DFT results

| Crystal | System | Functional | Remark | Result |
|---|---|---|---|---|
| Ta(N(CH3)2) adsorbed on Al-terminated Al3Ta(110) precovered with 17.2 Al per nm² | 1.4 nm² cell | optB88-vdW//rev-vdW-DF2 | the same calculation in rev-vdW-DF2 missed its lab check on clean surfaces; the surface itself rearranges; an adsorbed state may be short-lived | formation energy (against Ta(s), CH4(g), NH3(g) and H2(g)) 1.91 eV; change in adsorption energy from the clean surface (positive if weaker) -0.41 eV |
| SiCl$_{3}$ adsorbate on the silicon-terminated (10$\bar{1}$2) face of NbSi$_{2}$ already covered by 3.9 additional silicon atoms per square nanometer | 1.53 nm² cell | RPBE//rev-vdW-DF2 | the same calculation in rev-vdW-DF2 missed its lab check on clean surfaces; the surface itself rearranges; the search may have missed a lower arrangement of the layer | formation energy (against HCl(g), SiH4(g) and H2(g)) -2.69 eV; change in adsorption energy from the clean surface (positive if weaker) -0.61 eV |
| HfBr2 adsorbed on Si-terminated HfSi(210) (axes b < c < a) | - | RPBE//rev-vdW-DF2 | the same calculation in rev-vdW-DF2 missed its lab check | formation energy (against Hf(s), HBr(g) and H2(g)) -3.41 eV |
| adsorbed CHCHCHCHCHCO on Rh(100) | - | r2SCAN+rVV10//rev-vdW-DF2 | the same calculation in rev-vdW-DF2 missed its lab check | formation energy (against CH4(g), H2O(g) and H2(g)) 5.13 eV |
| F interstitial in amorphous In-Ga-O (In:Ga = 3:1) | at a site where it rests at charge -1 as a fluoride ion, with F bonded to In at 2.06 Å, In at 2.17 Å, Fermi level at the conduction band minimum, against ½F2 | HISS | a learned potential made the glass; not checked against measurements; one site in one model; includes a lasting rearrangement of the glass | formation energy (charge -1) -3.71 eV |
| CCHCHCHC adsorbed on Al/Co-terminated CoAl(110) precovered with 13.2 Al per nm² | 0.91 nm² cell | rev-vdW-DF2 | this method missed its lab check on clean surfaces | formation energy (against CH4(g) and H2(g)) 5.93 eV; change in adsorption energy from the clean surface (positive if weaker) 1.23 eV |
| CCHCHCC adsorbed on Ir(100) | - | RPBE//rev-vdW-DF2 | the same calculation in rev-vdW-DF2 missed its lab check | formation energy (against CH4(g) and H2(g)) 6.63 eV |
| interstitial carbon near the interfaces of SiO$_{2}$ with the two polar faces of 4H-SiC (model 3) | 1.5 Å into the 4H-SiC from interface 1, the Si face, (0001), of 4H-SiC against SiO2, bonded to 2 C + 1 Si at charge +2, bonded to 1 C + 3 Si at charge -2, Fermi level at the VBM of 4H-SiC, against graphite | HSE06 hybrid DFT | one site in one model; not checked against measurements | formation energy (charge +2) 3.01 eV; formation energy (charge 0) 4.60 eV |
| CHNH on η2-CuAl(001), Al/Cu termination, axes chosen so that b < c < a | - | optB88-vdW//rev-vdW-DF2 | the same calculation in rev-vdW-DF2 missed its lab check | formation energy (against CH4(g), NH3(g) and H2(g)) 0.75 eV |
| NH$_{2}$ adsorbed on the Ru(0001) surface precovered with 9.8 × 10^14 CO/cm² | 1.02 nm² cell | r2SCAN+rVV10//rev-vdW-DF2 | the same calculation in rev-vdW-DF2 missed its lab check on clean surfaces | formation energy (against NH3(g) and H2(g)) -0.80 eV; change in adsorption energy from the clean surface (positive if weaker) 0.01 eV |
| interstitial H near the GeO$_{2}$/Ge(110) interface | 7.7 Å into the Ge from interface 1, bonded to 2 Ge at charge +1, bonded to 1 Ge at charge -1, Fermi level at the VBM of Ge, against H2 molecules | HISS | one site in one model; its depth differs with its charge; not checked against measurements | formation energy (charge -1) 2.29 eV |
| Mo_Al substitutional defect near the interface of amorphous Al$_{2}$O$_{3}$ on 1L MoS$_{2}$ | 2.0 Å into the amorphous Al2O3 from interface 1, at a site bonded to 4 O, Fermi level at the VBM of monolayer MoS2, against bcc Mo and fcc Al | r2SCAN+rVV10 | one site in one model; not converged with the cell's size; not checked against measurements | formation energy (charge +1) 2.59 eV |
| Ni(iPr-dad) adsorbed on Al-terminated NiAl(100) | iPr-dad: 1,4-diisopropyl-1,4-diazabutadiene | r2SCAN+rVV10//rev-vdW-DF2 | the same calculation in rev-vdW-DF2 missed its lab check | formation energy (against Ni(s), CH4(g), NH3(g) and H2(g)) 5.21 eV |
| interstitial O near the interface of amorphous HfO2 on amorphous InGaZn4O7 | 4.0 Å into the amorphous InGaZn4O7 from interface 2, bonded to 1 O at charge +2, bonded to 4 Zn at charge -2, Fermi level at the VBM of amorphous InGaZn4O7, against O2 molecules | HISS | one site in one model; not checked against measurements | formation energy (charge 0) 0.93 eV; formation energy (charge -1) 3.63 eV; formation energy (charge -2) 5.54 eV |
| Al(CH$_{3}$) on Al/Rh-terminated RhAl(110) with 9.9 preadsorbed Al atoms/nm² | 1.01 nm² cell | r2SCAN+rVV10//rev-vdW-DF2 | the same calculation in rev-vdW-DF2 missed its lab check on clean surfaces | formation energy (against Al(s), CH4(g) and H2(g)) -0.50 eV; change in adsorption energy from the clean surface (positive if weaker) 0.51 eV |
| single arsenic vacancy near the interface of fully strained Al$_{0.25}$Ga$_{0.75}$As on (001)-oriented GaAs | 2.1 Å into the Al0.25Ga0.75As from interface 1, at a site bonded to 1 Al + 3 Ga, Fermi level at the VBM of GaAs, against grey As | r2SCAN meta-GGA | one site in one model; not converged with the cell's size; not checked against measurements | formation energy (charge -1) 4.23 eV; formation energy (charge -2) 5.07 eV; formation energy (charge -3) 5.90 eV |